First-principles data

Calculations on an H atom (neighbours Zn at 1.71 Å (which has 4 O), In at 2.21 Å (5 O); nearest O at 2.57 and 2.63 Å) with the most spin in its sphere at interstitial H (charge 0; as H on metal; nearest metals Zn at 1.7 Å, In at 2.2 Å, Ga at 2.7 Å, Ga at 3.1 Å and Ga at 3.2 Å) in am-InGaZnO4 with r2SCAN (remark: a learned potential made the glass; the structure isn't a minimum in HSE06; this form is never the stable one in HSE06) yield a net s spin on the atom (in its PAW sphere) of 0.181 electrons.